DFT results

Mo((CH3)3CN)2(N(CH3)2)2 adsorbed on Mo(110) precovered with 2.3 (CH3)3CN per nm², 1.75 nm² cell by r²SCAN+rVV10//rev-vdW-DF2 (remark: a rough estimate, and no saddle; the path's top lies elsewhere) → energy to press the molecule through the layer, relative to the gas 0.10 eV
NbBr5 adsorbate on Si-terminated NbSi2(10-12) bearing 5.2 I atoms nm⁻², 1.53 nm² surface supercell by rev-vdW-DF2 (remark: a rough estimate, and no saddle; the path's top lies elsewhere) → energy to press the molecule through the layer, relative to the gas 0.24 eV